First-principles data

monoclinic CdCu₂SiSeS₃ [Cm, no. 8], for T = 600 K / r²SCAN / cubic anharmonic force as a percentage of the harmonic force at classical thermal displacements: 29 / four-phonon percentage of the total scattering rate of heat-carrying phonons: 25 / off-diagonal contribution to lattice thermal conductivity in percent: 10
hexagonal PtFe₂Ba₃O₉ [P6₃mc, no. 186], for T = 600 K / r2SCAN+U / cubic anharmonic force as a percentage of the harmonic force at classical thermal displacements: 25 / four-phonon percentage of the total scattering rate of heat-carrying phonons: 18 / off-diagonal contribution to lattice thermal conductivity in percent: 37